Simulation summary

With r²SCAN, we obtain for orthorhombic Os₃ReTh₂ (Amm2) a theoretical density of 17.58 g/cc, an atomization energy per atom of 7.53 eV per atom and a density of states at the Fermi level of 0.647 per eV per atom.

With G₀W₀@r²SCAN, we obtain for monoclinic Nb₂Br₇F₃ (C2) (start: r²SCAN) a smallest vertical quasi-particle gap at the G₀W₀ level with an r²SCAN reference of 3.71 eV and a r2SCAN-based G0W0 direct–fundamental gap difference of 0.00 eV.